Calculated properties

hybrid DFT (HSE06) gives RbAg3TeSe [P3m1] a computed bandgap of 2.54 eV.